Simulation summary

Within r2SCAN+rVV10, NaLiAl2Te4 (I-4) (at 300 K) is found to have a κ$_{L}$,a of 1.6 W/(m·K), a phonon thermal conductivity along b of 1.6 W/(m·K) and a κ$_{L}$ along c of 1.6 W/(m·K).